Computed values

* dried amorphous SiO₂ surface exposing strained Si sites (free OH density 1.4 nm⁻²), reaction SnCl4 → SnCl3* + Cl*, 1.45 nm² cell: r²SCAN+rVV10 (remark: not checked against measurements; one patch of a glass that a learned potential made; the slab has a lower form) reaction energy (from the separated reactants to the adsorbed products) -1.31 eV
* cleavage of the bond to Cl in SiClN(C(CH₃)(NCH(CH₃)₂))(CH(CH₃)₂)* yielding SiN(C(CH₃)(NCH(CH₃)₂))(CH(CH₃)₂)* and one Cl adatom on the Ni-terminated δ-Ni₂Si(100) slab (bulk axes b < a < c): optB88-vdW//rev-vdW-DF2 (remark: not checked against measurements; the surface itself rearranges) reaction energy (each species adsorbed separately) -0.22 eV
* surface dissociation step CH₃N(CH₂)CH₂CH₂N(CH₃)CH₃* + * → CH₃N(CH)CH₂CH₂N(CH₃)CH₃* + H* on Al/Ni-terminated NiAl(110): r²SCAN+rVV10//rev-vdW-DF2 (remark: not checked against measurements) reaction energy (each species adsorbed separately) 0.08 eV
* decomposition of adsorbed CH₃C(CH)CH to adsorbed CH₃C(C)CH and adsorbed H on the nitrogen-terminated (101̄1) face of ε-TaN: rev-vdW-DF2 (remark: not checked against measurements) reaction energy (each species adsorbed separately) -0.15 eV
* amorphous HfO₂ with 6.7 OH/nm², reaction O-[C5H13O2Si]* + Hf(NEtMe)4 → O-Hf(NEtMe)3* + [C5H13O2Si]NEtMe* (Hf(NEtMe)4 = tetrakis(ethylmethylamido)hafnium) at a full inhibitor layer of trimethoxy(propyl)silane (bound by Si(nPr)(OMe)3 + H* → SiC5H13O2* + CH4O; 2.5 per nm²), less one molecule per cell,, 1.19 nm² cell: r²SCAN+rVV10 (remark: not checked against measurements; one patch of a glass that a learned potential made; other bonds change too) reaction energy (from the separated reactants to the adsorbed products) -0.10 eV
* reaction Ru(dmbd)* + O* → Ru(CH3C(CH)C(CH2)CH3)* + OH* on Ru(10-15), dmbd: 2,3-dimethylbutadiene: rev-vdW-DF2 (remark: this method puts whole depositions too far uphill) reaction energy (each species adsorbed separately) 0.27 eV
* loss of one N atom from adsorbed CCN to the surface, forming C2* and N*, on Si-terminated TiSi₂ (C54) (111): RPBE//rev-vdW-DF2 (remark: not checked against measurements; the surface itself rearranges) reaction energy (each species adsorbed separately) -0.14 eV
* the reaction Ti(N(CH3)2)N* → TiN* + N(CH3)2* on N/Ti-terminated TiN(100): RPBE//rev-vdW-DF2 (remark: this method puts whole depositions too far uphill) reaction energy (each species adsorbed separately) 1.09 eV
* Cl-passivated Si(100)-2×1 with each dimer atom bonded to one Cl, reaction GeCl4 → GeCl3* + Cl* (opening one of the surface's Si-Si bonds), 1.18 nm² cell: r²SCAN+rVV10 (remark: not checked against measurements) reaction energy (from the separated reactants to the adsorbed products) 1.25 eV
* reaction iPr-amd* + O* → CH3CH(CH3)NC(CH3)NC(CH3)CH3* + OH* on Cu(111), iPr-amd: N,N'-diisopropylacetamidinate: rev-vdW-DF2 (remark: not checked against measurements) reaction energy (each species adsorbed separately) 0.08 eV
* bare Pt(111) slab, reaction MoO2Cl2 → MoO2Cl* + Cl* at a full inhibitor layer of bis(dimethylamino)dimethylsilane (bound by SiMe2(NMe2)2 → SiC6H17N2* + ½ H2; 1.2 per nm²), 1.67 nm² cell: r²SCAN+rVV10 (remark: not checked against measurements) reaction energy (from the separated reactants to the adsorbed products) -2.46 eV
* cyclo[CCCCHCH]* → CCHCHCC* on the Al/Ir-terminated (110) surface of IrAl: optB88-vdW//rev-vdW-DF2 (remark: not checked against measurements) reaction energy (each species adsorbed separately) -0.96 eV
* surface step Al(CH₃)₂* + TaI₅* → Al(CH₃)₂I* + TaI₄* on the aluminum-terminated (110) face of Al₃Ta: rev-vdW-DF2 (remark: this method puts whole depositions too far uphill) reaction energy (each species adsorbed separately) -1.61 eV
* cleavage of iodine from surface-bound SiBr₂I, with SiBr₂ and I both staying adsorbed, on TaSi₂(101̄2) terminated by silicon: optB88-vdW//rev-vdW-DF2 (remark: not checked against measurements; the surface itself rearranges) reaction energy (each species adsorbed separately) -0.39 eV
* SiH₂N(CH₃)₂* dissociation to N(CH₃)₂* + SiH₂* on NbSi₂(101̄2)-Si: RPBE//rev-vdW-DF2 (remark: not checked against measurements) reaction energy (each species adsorbed separately) -0.13 eV
* SiH₂OC(CF₃)(CHC(CF₃)(O))* → hfac* + SiH₂* on Ir(111), hfac: hexafluoroacetylacetonate: optB88-vdW//rev-vdW-DF2 (remark: not checked against measurements; a pose with a barely broken bond is lower) reaction energy (each species adsorbed separately) 0.30 eV
* CoCl* + H* → Co* + HCl* on Co(0001): r²SCAN+rVV10//rev-vdW-DF2 (remark: this method puts whole depositions too far uphill) reaction energy (each species adsorbed separately) 1.93 eV
* clean Si(001)-(2×1), reaction Al (second layer) + Si (top layer) → Al (top layer) + Si (second layer) (direct exchange between the top two layers; the two bonded atoms swap places directly, with no adatom or vacancy to help), 2.36 nm² cell: HSE06-D3(BJ)//r²SCAN+rVV10 (remark: not checked against measurements; its electronic state is in doubt) reaction energy -0.38 eV, reaction energy (to the product, at the best site found) -0.59 eV
* splitting of chemisorbed CH₃CNC(CH₂)CH₂ into adsorbed CH₂C(CH₂)NCCH₂ and a hydrogen adatom on Al-terminated θ-CuAl₂(001): r²SCAN+rVV10//rev-vdW-DF2 (remark: not checked against measurements; the surface itself rearranges) reaction energy (each species adsorbed separately) 0.21 eV
* HF(a) → F(a) + H(a) dissociation step on the Mo(111) facet: optB88-vdW//rev-vdW-DF2 (remark: not checked against measurements) reaction energy (each species adsorbed separately) -1.60 eV
* SiCl₃* dissociation to SiCl₂* + Cl* over Si-terminated TiSi(210) (lattice constants b < c < a): RPBE//rev-vdW-DF2 (remark: not checked against measurements) reaction energy (each species adsorbed separately) -0.04 eV
* splitting of SiF₂N(CH₃)₂* into N(CH₃)₂* and SiF₂* on the tetragonal WSi₂(112) surface with silicon as the outermost layer: r²SCAN+rVV10//rev-vdW-DF2 (remark: not checked against measurements) reaction energy (each species adsorbed separately) 0.53 eV
* the reaction CH3C(C)C(CH)CH3* → CH3C(C)CCH3* + CH* on Ru/Si-terminated CsCl-type RuSi(110): r²SCAN+rVV10//rev-vdW-DF2 (remark: not checked against measurements) reaction energy (each species adsorbed separately) 0.48 eV
* clean Ge(001)-(2×1) apart from the reaction site, reaction CH3* + H* → CH4(g) (recombinative desorption) at the two atoms of one dimer (Ge-CH3 and Ge-H), 2.56 nm² cell: rev-vdW-DF2//r²SCAN+rVV10 (remark: not checked against measurements) reaction energy (to the separated products) 0.51 eV, reaction energy (to the adsorbed products, before desorption) 0.52 eV, desorption energy of the gaseous product -0.01 eV
* Si₀.₇₅Ge₀.₂₅(001)-(2×1) at the Si in-plane lattice parameter (ε = −1.0%), otherwise clean, reaction Cl* + H* → HCl(g) (recombinative desorption) at the two atoms of one dimer (Ge-Cl and Ge-H), 2.36 nm² cell: r²SCAN+rVV10 (remark: not checked against measurements; one random arrangement of the alloy) reaction energy (to the separated products) 1.94 eV, reaction energy (to the adsorbed products, before desorption) 1.61 eV, desorption energy of the gaseous product 0.33 eV
* OH-covered wurtzite CoO(0001) (5.7 bridging OH/nm²) as a model for the native oxide on Co, reaction O-H* + Ru(dmbd)(CO)3 → O-Ru(CO)3(dmbd·H)* (Ru(dmbd)(CO)3 = tricarbonyl(2,3-dimethylbutadiene)ruthenium), 1.40 nm² cell: HSE06-D3(BJ)//r²SCAN+rVV10 (remark: not checked against measurements) reaction energy (from the separated reactants to the adsorbed products, with the surface annealed) -0.58 eV
* amorphous TiO₂ with 4.1 OH/nm², reaction O-H* + HfI4 → O-HfI3* + HI, 1.46 nm² cell: ωB97M-V//r²SCAN+rVV10 (remark: not checked against measurements; one patch of a glass that a learned potential made) reaction energy (from the separated reactants to the adsorbed products) -1.97 eV, reaction energy (from the separated reactants to the separated products) -1.43 eV, desorption energy of the gaseous product 0.54 eV
* clean Si(001)-2×1, reaction GeH4(g) → GeH3* + H* (dissociative adsorption) at neighbouring atoms of two dimers in one row (bare Ge and bare Ge), 2.36 nm² cell: RPBE//r²SCAN+rVV10 (remark: not checked against measurements; a state with two lone dangling bonds may have a lower, spin-polarized form) reaction energy (from the separated reactants to the product) -0.78 eV
* conversion of cyclo[CH(SiCl₃)CHCHCHCH]* to cyclo[CH(SiCl₂)CHCHCHCH]* + Cl* over RhSi(011) (MnP prototype, Si-terminated, axes b < a < c): rev-vdW-DF2 (remark: not checked against measurements) reaction energy (each species adsorbed separately) -1.62 eV
* ScBr₃* + H* → ScBr₂* + HBr* on Al₃Sc(111) (Al/Sc termination): RPBE//rev-vdW-DF2 (remark: this method puts whole depositions too far uphill) reaction energy (each species adsorbed separately) 2.36 eV
* amorphous InGaZnO4, reaction Zn-O + HF → Zn-F + H-O of one molecule with one Zn-O bond, at one 2 Å bond picked for a low transition state, with the attacked Zn bonded to 4 O, and the leaving O to 1 Ga, 2 Zn and 1 In at angles of 111°, 120° and 122° to the bond: r²SCAN+rVV10 (remark: this method missed its lab check on reaction energies; a learned potential made the glass; other bonds change too; the search is unsure in glasses with a metal; the molecule falls apart with no barrier) reaction energy (from the free gas and the empty glass, negative if favourable) -0.53 eV
* cleavage of chlorine from surface-bound SiH₃Cl, with SiH₃ and Cl both staying adsorbed, on Mo₅Si₃(110) terminated by silicon: rev-vdW-DF2 (remark: not checked against measurements) reaction energy (each species adsorbed separately) -0.87 eV